Calculated properties

With DFT (r2SCAN), we obtain for Al1 As3 Na6 (P63/m) a shear modulus of 14 GPa and a Young's modulus E of 36 GPa. With DFT (r2SCAN), we obtain for Ba1 Ga3 Ge15 In5 Sr3 (R3) a shear modulus of 27 GPa and a Young's modulus E of 69 GPa. With r²SCAN+U, we obtain for Cu2 O2 Sr1 (I41/amd) a shear modulus of 30 GPa and a Young's modulus E of 82 GPa. Calculations on Ni1 Os1 Te4 (P21/c) with DFT-PBEsol yield a shear modulus of 60 GPa and a Young's modulus E of 152 GPa.